{"compound": "Ni_2 on F-terminated TiN(111), F filling every site of the next N layer", "system": "lowest heaped or upright form", "method": "r2SCAN+rVV10", "remark": "an idealized termination", "shortest intracluster Ni–Ni distance [Å]": 2.13, "d_min to surface F [Å]": 2.18, "net atomic charge summed over the cluster, Bader method [e]": 0.34, "net Hirshfeld spin moment of the cluster [μB]": 2.4, "adhesion energy relative to the free cluster frozen in its supported geometry (positive = bound) [eV]": 0.69}